DFT results

| crystal | space group | case | method | remark | result |
|---|---|---|---|---|---|
| Co8Mn7CrS16 | #81 | - | DFT-r2SCAN | - | volume 19.4 Å³/atom |
| TaWTcC2N | #156 | - | DFT-r2SCAN | - | shear modulus 272 GPa; Young's modulus 657 GPa |
| zincblende AlP | #216 | - | DFT-HSE06 | - | magnetic moment 0.00 μB/atom |
| Ta2O5 | #194 | - | DFT-HSE06 | - | magnetic moment 0.00 μB/atom |
| (210)-oriented NiPt3Si4 surface | #6 | NM calculation | DFT-r2SCAN | - | surface energy 1.46 J/m2 |
| Ni2Cu2Zn3Sn | #224 | - | DFT-r2SCAN | - | volume 13.1 Å³/atom |
| Nb3VO10 | #15 | - | DFT-r2SCAN | - | volume 13.7 Å³/atom |
| CeTh7O16 | #166 | - | DFT-r2SCAN | - | electronic permittivity by r2SCAN 4.80 |
| (210)-oriented Sr4W3S7 surface | #225 | - | DFT-r2SCAN | - | surface energy 0.55 J/m2 |
| (110)-oriented BaTm2O4 surface | #63 | - | DFT-r2SCAN | - | surface energy 1.06 J/m2 |
| (010)-oriented KGaHf2O6 surface | #63 | - | band alignment in G0W0 (on r2SCAN's bands) | - | ionisation energy by G0W0 at the most stable face 6.58 eV; electron affinity by G0W0 at the most stable face 0.24 eV |
| SmAgTe2 | P-421m | neutral Te vacancy | r2SCAN+rVV10 | 4f moments left out | change of the net moment by a vacancy 0.00 μB |
| orthorhombic LuFeO3 | - | - | DFT-r2SCAN | - | formation energy -2.77 eV/atom |
| (021)-oriented NaLaTi2O6 surface | #65 | - | DFT-r2SCAN | - | surface energy 1.22 J/m2 |
| Ba2Pt | #164 | - | DFT-r2SCAN | - | bulk modulus 15 GPa |
| Mg4Zr4Ta2Mo6In2C9 | C2/m | - | DFT-r2SCAN | - | volume 14.4 Å³/atom |
| NaP3H2 | Cc | - | DFT-HSE06 | - | calculated band gap 2.68 eV |
| AlSbO4 | I41md | - | DFT-HSE06 | - | calculated least direct gap 3.57 eV; density 5.79 g/cm³; energy above competing phases -109 meV/atom |
| Ba10La2Cu3O6N6 | #71 | - | DFT-r2SCAN | - | volume 20.7 Å³/atom |
| K2Au | #194 | - | r2SCAN+rVV10 | - | exfoliation energy 20.8 meV/Å²; exfoliation energy without the dispersion term 17.6 meV/Å² |
| monoclinic NbO(PO4) | - | (100) facet | DFT-r2SCAN | - | surface energy 1.04 J/m2 |
| V2Mo2O11 | Pmn21 | - | DFT-r2SCAN | - | calculated least direct gap 2.04 eV |
| In2Nb5N6 | #187 | - | DFT-r2SCAN | - | volume 12.8 Å³/atom |
| BaMg2GaAlN4 | #82 | - | DFT-r2SCAN | - | bulk modulus 132 GPa |